Calculated properties

compound; space group; case; lab value; theory; remark; result
AgCu3; P4/mmm, no. 123; -; -; r²SCAN+SOC; -; density of states within about 0.4 eV of the Fermi level 0.284 states/eV per atom
Y7In2Se3; C2/m, no. 12; -; -; DFT-PBEsol; doubtful: the cell and its end members may not have kept one structure; energy of mixing from In3Se and Y3Se in the R-3m structure -299.2 meV/atom
Ga4Al3N7; Cm, no. 8; neutral vacant nitrogen site (Va_N) (site 5 of 7), 28 atoms per supercell; -; hybrid DFT (HSE06); -; "calculated widest gap near the Fermi level 2.697 eV; calculated gap between filled and empty levels 0.000 eV"
KLiPdCl6; P312; Br substituting for Cl, 1 in 36; -; DFT (r2SCAN); -; substitution energy 0.26 eV
Bi2PbSnO6; R3, no. 146; -; -; DFT (r2SCAN); -; hole mass (harmonic mean over directions) 1.340 m_e
GaAlBN3; Cmc21; neutral B interstitial, 24-atom cell, from the pure elements; -; PET-OMat-S (machine-learned potential); -; formation energy 3.97 eV
FePtCu2; P4mm, no. 99; neutral vacant platinum site (Va_Pt), 32 atoms per supercell; -; PBEsol+DMFT; -; "largest lasting moment of a d shell in the paramagnet 2.499 μB; largest instantaneous moment of a d shell 2.734 μB"
Co3Pt2Ni3; P-4m2, no. 115; iron replacing cobalt (Fe_Co) (next to 2 Co, 6 Ni and 4 Pt), 1 out of 12; -; DFT-PBEsol; -; substitution energy -0.24 eV
Ga4Bi3Sb; P-43m; -; -; DFT (LDA); doubtful: it includes the strain energy of another functional's geometry; energy of mixing from GaSb and GaBi in the F-43m structure 4.080 meV/atom
Cr2C (dichromium carbide); R-3m, no. 166; (11-20) face, d_slab = 5.5 Å; -; PET-OMat-S (machine-learned potential); -; surface energy 3.10 J/m²
ordered Sn0.5Ge3.5C; I-4m2, no. 119; -; -; PET-OMAD-S (machine-learned potential); -; "shear modulus (Hill average) 37.32 GPa; Young's modulus (Hill average) 97.92 GPa; elastic constant C11 126.5 GPa; elastic constant C12 65.60 GPa; elastic constant C13 65.80 GPa; elastic constant C33 134.3 GPa"
ordered HgS0.5Te0.5; I-42d, no. 122; -; -; hybrid DFT (HSE06); doubtful: it includes the strain energy of another functional's geometry; formation energy -0.24 eV per atom
IrNi5Zn4; P4/mmm, no. 123; (110) face, d_slab = 5.6 Å; -; hybrid DFT (HSE06); -; density of states within about 0.2 eV of the Fermi level 0.351 states/eV per atom
NiAlO4; Pmmm; -; -; BEEF-vdW; -; volume 9.4 Å³ per atom
Ag13In3; Amm2, no. 38; neutral indium-on-silver antisite (In_Ag) (site 4 of 7), 32 atoms per supercell; -; hybrid DFT (HSE06); -; density of states within about 0.4 eV of the Fermi level 0.234 states/eV per atom
Mg3RuPd2In3; P-62m; -; -; optB88-vdW; doubtful: it includes the strain energy of another functional's geometry; formation energy -0.35 eV per atom
Hf2Zr2CN; Cmmm, no. 65; (100) face, d_slab = 11.3 Å; -; GAM; -; density of states within about 0.2 eV of the Fermi level 0.703 states/eV per atom
Sb3GaSe6; Cmc21, no. 36; -; -; rVV10; -; "calculated widest gap near the Fermi level 0.408 eV; calculated gap between filled and empty levels 0.408 eV"
Ta2V2Si4AsP3; I4mm; -; -; SevenNet-0 (machine-learned potential); -; bulk modulus 166 GPa
FrAuSe; Cmcm, no. 63; -; -; DFT (r2SCAN); -; "calculated widest gap near the Fermi level 1.914 eV; calculated gap between filled and empty levels 1.914 eV"
Pb4CdTe5; -; (100) film, about 8 Å thick ({322} on the underlying cubic axes); -; HISS; -; calculated smallest direct gap 1.126 eV
YTiCu2Pd4; Pmm2, no. 25; -; -; DFT (LDA); -; calculated band gap 0.00 eV
W5Mo; P4/mmm, no. 123; (101) face, d_slab = 12.0 Å; -; r²SCAN+SOC; -; work function 4.11 eV
Ca2AsH; P4/nmm, no. 129; (100) face, d_slab = 8.7 Å; -; r²SCAN+rVV10; -; calculated smallest direct gap 1.738 eV
Li2BaAs2; I4/mmm, no. 139; (100) face, d_slab = 13.5 Å; -; DFT (r2SCAN); -; surface energy 0.88 J/m²
La4Ni3O8 (La438); Fmmm, no. 69; aluminum replacing nickel (Al_Ni) (site 1 of 2), 1 out of 6; -; PBEsol+DMFT; -; "largest lasting moment of a d shell in the paramagnet 0.955 μB; largest instantaneous moment of a d shell 1.099 μB"
Hf2IrAl3; P63/mmc; Pt substituting for Ir, 1 in 6; -; hybrid DFT (HSE06); doubtful: it includes the strain energy of another functional's geometry; substitution energy -0.19 eV
orthorhombic copper zinc silicon sulfide; -; gallium replacing silicon (Ga_Si), 1 out of 4; undoped Cu2ZnSiS4 (orthorhombic, wurtzite-derived, Pmn21): band gap 3.04 eV; WC; -; "calculated widest gap near the Fermi level 1.636 eV; calculated gap between filled and empty levels 0.000 eV"
Rb2OsF2Br4; C2/m, no. 12; -; -; DFT (r2SCAN); -; "lattice constant a 11.99 Å; lattice constant b 7.514 Å; lattice constant c 7.416 Å"
BaSrCoWO6; F-43m, no. 216; neutral vacant barium site (Va_Ba), 40 atoms per supercell; -; DFT (r2SCAN); not the ground state; "mean outward shift of the defect site's first shell of neighbours 0.030 Å; largest shift of a host atom 0.088 Å"
Sc2MoGa5; I4mm, no. 107; neutral molybdenum-on-gallium antisite (Mo_Ga) (10-fold site), vs. pure elements, 32 atoms/cell; -; PET-OMat-S (machine-learned potential); -; formation energy 0.83 eV
ordered K0.5Na0.5CdSb; P-3m1, no. 164; (11-20) face, d_slab = 7.2 Å; -; hybrid DFT (HSE06); -; surface energy 0.38 J/m²